Calculated properties

crystal	space group	theory	relative contribution of phonon coherences to the lattice thermal conductivity at 600 K (BTE, r2SCAN+U) [%]	mean fractional linewidth ⟨Γ/ω⟩ at T = 600 K from the r2SCAN+U phonon Boltzmann equation [%]
MgAlCrO4	Imma	Boltzmann equation in r2SCAN+U	4.35	1.39
VZrO4	No. 13	Boltzmann equation in r2SCAN+U	17.67	3.99